1. Y₄MgAuZn₂ intermetallic (R-3m, #166): r2SCAN nearest-neighbour bond length d(Y–Au) 2.97 Å, nearest-neighbour bond length d(Y–Zn) 3.02 Å, nearest-neighbour bond length d(Y–Mg) 3.20 Å
2. GeNiO₄Zn (Cmcm, #63): r²SCAN+U theoretical band gap 2.4 eV
3. indium tin sulfide In₂Sn₂S₅ (C2/m, #12), Mössbauer hyperfine parameters of 119Sn: r²SCAN+rVV10 Sn isomer shift δ (vs. CaSnO₃ or SnO₂) 3.68 mm/s, quadrupole splitting ΔEQ of Sn 0.39 mm/s, zz component of the Sn electric-field-gradient tensor in its principal axis system -4.73 ×10²¹ V/m², tin electric field gradient (EFG) asymmetry parameter 0.13
4. MgMoFe4 (F-43m): r2SCAN unscreened free-carrier plasma energy ħω_p 3.20 eV, lowest plasmon energy 15.80 eV, solar energy absorption of an opaque layer 39 %, luminous transmittance of a 10 nm thick film 14 %, average interband contribution to Im(ε) in the 800–2500 nm range 48
5. C₂GaGeMn₄ (P-6m2, #187): r2SCAN theoretical band gap 0.0 eV
6. VWFe4 (P-3m1): r2SCAN net magnetization 1.11 T, spin polarisation at the Fermi level -30 %
7. rubidium sodium oxide RbNaO (P4/nmm, #129): r2SCAN second-order elastic constant C11 72.5 GPa, second-order elastic constant C12 16.4 GPa, second-order elastic constant C13 32.2 GPa, second-order elastic constant C33 55.4 GPa, second-order elastic constant C44 14.7 GPa, second-order elastic constant C66 24.6 GPa
8. BaMo3O10 (P21/c): r²SCAN shifted to the HSE06 gap refractive index at 589 nm normal to the bc plane 2.24, refractive index at 589 nm for light polarized along b 2.27, refractive index at 589 nm for light polarized along c 2.32
9. magnesium tin nitride Mg₆Sn₂N (Fm-3m, #225): r2SCAN interband imaginary permittivity ε″ at 3 eV 22, interband imaginary permittivity ε″ at 5 eV 4.6
10. Na6Mg(SO4)4 (P21/c): r2SCAN nearest-neighbour bond length d(S–O) 1.47 Å, nearest-neighbour bond length d(Mg–O) 2.07 Å, nearest-neighbour bond length d(Na–O) 2.30 Å
11. silver scandium gallium selenide Ag₂ScGaSe₄ (I-4, #82): r²SCAN+rVV10 E_form -0.8 eV atom⁻¹
12. indium telluride InTe₃ (Cmcm, #63): r²SCAN+rVV10 unscreened free-carrier plasma energy ħω_p 5.84 eV, lowest unscreened intraband plasma energy over electric-field directions 1.82 eV, lowest plasmon energy 6.62 eV, localized surface plasmon resonance quality factor −ε1/ε2 at 633 nm 0.40, solar energy absorption of an opaque layer 32 %, luminous transmittance of a 10 nm thick film 24 %
13. Sr₂Zn₂Sn intermetallic (C2/m, #12): r2SCAN average interband contribution to Im(ε) in the 800–2500 nm range 26
14. zirconium tin oxide ZrSnO₄ (C2/c, #15): r2SCAN 4d-projected electron count per Zr site in the occupied bands 1.7, band center ε_4d − E_VBM of occupied Zr states -3.00 eV, 5s-projected electron count per Sn site in the occupied bands 0.6, band center ε_5s − E_VBM of occupied Sn states -6.21 eV, 5p-projected electron count per Sn site in the occupied bands 0.9, band center ε_5p − E_VBM of occupied Sn states -3.77 eV
15. SrCaLa14 (P4/mmm): r2SCAN net magnetization 0.0 μB per atom
16. 8H-Ba₂CrO₆Ta: r²SCAN+U average partial charge on barium by Bader partitioning 1.59 e, average partial charge on chromium by Bader partitioning 1.83 e, average partial charge on tantalum by Bader partitioning 2.97 e, average partial charge on oxygen by Bader partitioning -1.33 e
17. Ca₅Rh₂Ag₂ intermetallic (Cmce, #64): r2SCAN unscreened free-carrier plasma energy ħω_p 2.39 eV, lowest unscreened intraband plasma energy over electric-field directions 2.28 eV, lowest plasmon energy 9.37 eV, localized surface plasmon resonance quality factor −ε1/ε2 at 633 nm 0.27, solar energy absorption of an opaque layer 42 %, luminous transmittance of a 10 nm thick film 34 %
18. TiAg3 (P4/nmm): r2SCAN wavelength of the dip in R(λ) 740 nm, dip reflectance 68 %
19. NiAu₂Zn intermetallic (Fm-3m, #225): r2SCAN unscreened free-carrier plasma energy ħω_p 7.43 eV, localized surface plasmon resonance quality factor −ε1/ε2 at 633 nm 0.52, solar energy absorption of an opaque layer 32 %, luminous transmittance of a 10 nm thick film 29 %, average interband contribution to Im(ε) in the 800–2500 nm range 13
20. Nd2AlVO6 (P21/c): r²SCAN+U shifted to the HSE06 gap refractive index at 589 nm for light polarized nearly perpendicular to the ab plane 2.02, refractive index at 589 nm for light polarized along b 2.10, refractive index at 589 nm in a direction 10° from the a axis 2.11
21. KAg(NO3)2 (P21/c): r2SCAN electron density-of-states effective mass 2.4 mₑ, effective density of states in the conduction band at 300 K 9.5e+19 cm^-3, energy separation between the two lowest conduction bands 0.00 eV, effective hole mass 12 mₑ, mdh* 9.5 mₑ, effective density of states in the valence band at 300 K 7.3e+20 cm^-3
22. LaNiNb2N4 (Cmcm): r2SCAN average partial charge on lanthanum by Bader partitioning 1.80 e, average partial charge on nickel by Bader partitioning 0.42 e, average partial charge on niobium by Bader partitioning 2.13 e, average partial charge on nitrogen by Bader partitioning -1.62 e
23. francium rubidium zinc oxide FrRb₅Zn₂O₅ (Cm, #8): r2SCAN [101] hole mass 6.5 mₑ, hole eff. mass (b direction) 18 mₑ
24. TaCu4Zn5 (P4/mmm): r2SCAN DOS(EF) (with SOC) 0.26 per eV per atom, spin-orbit-corrected cohesive energy E_coh 3.14 eV atom⁻¹